rutile MnF2, type: fluorite by the RPA on a second structure type (on r²SCAN's orbitals) → fluorite-phase relative energy ΔE (RPA) 25 meV atom⁻¹, unsigned energy difference from the fluorite-type structure in the random-phase approximation 25 meV atom⁻¹